At the r²SCAN+D3(BJ)-ATM level, Ti$_{4}$N$_{4}$Cl$_{3}$Br (space group Fmm2, no. 42) shows a ΔE$_{f}$ of -1.82 eV atom⁻¹.
At the SevenNet-l3i5 (machine-learned potential) level, YCBr (space group C2/m) (remark: doubtful: it includes the strain energy of another functional's geometry) shows a ΔE$_{f}$ of -1.17 eV atom⁻¹.
At the rev-vdW-DF2 level, GeSb2Se2Te2 (space group R3m) (remark: doubtful: it includes the strain energy of another functional's geometry) shows a ΔE$_{f}$ of -0.17 eV atom⁻¹.
According to PBE, Zr$_{3}$Ta$_{2}$C$_{5}$ (space group R$\bar{3}$m) has a ΔE$_{f}$ of -0.86 eV atom⁻¹.
At the PBE level, GeHf$_{3}$Si$_{2}$N$_{8}$ (space group Pm) shows a ΔE$_{f}$ of -1.17 eV atom⁻¹.
According to PET-MAD-S 1.6 (machine-learned potential), SnPbSi4C5Ge (space group Pm) has a ΔE$_{f}$ of 0.37 eV atom⁻¹.
At the LDA level, Fe$_{2}$AsCl (space group P4mm) (remark: doubtful: it includes the strain energy of another functional's geometry) shows a ΔE$_{f}$ of -0.10 eV atom⁻¹.
At the PBE level, ordered CdSe$_{0.1}$S$_{0.1}$Te$_{0.8}$ (space group Cm) shows a ΔE$_{f}$ of -0.48 eV atom⁻¹.
According to LDA, Cu$_{2}$Al$_{3}$ (space group P$\bar{3}$m1) (remark: doubtful: it includes the strain energy of another functional's geometry) has a ΔE$_{f}$ of -0.19 eV atom⁻¹.
According to PBE, TaWMo (space group I4mm) (remark: doubtful: it includes the strain energy of another functional's geometry) has a ΔE$_{f}$ of -0.13 eV atom⁻¹.
According to PBE, In$_{3}$NPAs (space group P3m1) has a ΔE$_{f}$ of 0.04 eV atom⁻¹.
According to PET-OMat-S+D3(BJ) (machine-learned potential), ordered Cd$_{0.5}$Zn$_{0.5}$Cl$_{2}$ (space group P2/m) has a ΔE$_{f}$ of -1.33 eV atom⁻¹.